| Formula | System | Theory | avg. NN distance rNN [angstrom] | Thickness t measured between outermost atomic centres [angstrom] | min. Sn–1NN distance [angstrom] | Maximum first-shell bond length around tin [angstrom] |
|---|---|---|---|---|---|---|
| HfSn3Se8 | sheet, -1% biaxial strain in its plane | DFT-PBEsol | 2.681 | 3.253 | 2.688 | 2.747 |